{"formula": "Ni5Y2C3", "sg": "No. 127", "xc": "r²SCAN", "⟨V_Bader⟩(Y) [Å3]": 14.3, "⟨V_Bader⟩(Ni) [Å3]": 13.7, "⟨V_Bader⟩(C) [Å3]": 9.9}
{"formula": "PtBaS3", "sg": "No. 194", "xc": "r²SCAN", "shortest Pt–S distance [angstrom]": 2.40, "shortest Ba–S distance [angstrom]": 3.34}
{"formula": "ZnIr6Ru", "sg": "No. 123", "xc": "r²SCAN", "bare intraband plasma frequency ħω_p [eV]": 5.67, "minimum unscreened plasma energy over polarizations [eV]": 4.46, "quasi-static Q_LSPR (−ε1/ε2) at 633 nm": 0.57, "opaque-surface solar absorptance α_sol [%]": 25, "luminous transmittance of a 10 nm thick film [%]": 8, "hyperbolic spectral bandwidth Δ(ħω) [eV]": 0.00}
{"formula": "η-carbide Ni6Mo6C", "xc": "r²SCAN", "average QTAIM charge of Mo [e]": 0.63, "average QTAIM charge of Ni [e]": -0.38, "average QTAIM charge of C [e]": -1.56}
{"formula": "Sn2Pd4YLa", "sg": "No. 187", "xc": "r²SCAN", "electron occupation of the 5d subshell per lanthanum atom": 2.0, "centre of gravity of the occupied La 5d states with respect to the Fermi energy [eV]": -2.45, "electron occupation of the 4f subshell per lanthanum atom": 0.2, "centre of gravity of the occupied La 4f states with respect to the Fermi energy [eV]": -2.26, "electron occupation of the 4d subshell per yttrium atom": 1.9, "centre of gravity of the occupied Y 4d states with respect to the Fermi energy [eV]": -2.63}
{"formula": "Ga3Co5Mn2", "sg": "No. 166", "xc": "r²SCAN", "bulk modulus [GPa]": 180}
{"formula": "NiPd2O6Se", "sg": "No. 15", "xc": "HSE06", "computed minimum vertical gap between the valence and conduction bands [eV]": 1.00}
{"formula": "Sb2P3O12", "sg": "No. 148", "xc": "r²SCAN", "Pugh's ratio B/G": 1.39, "speed of longitudinal sound waves [km s⁻¹]": 5.37, "vt [km s⁻¹]": 3.26, "average sound velocity [km s⁻¹]": 3.60, "θD [K]": 450, "κL,min [W/m·K]": 1.2}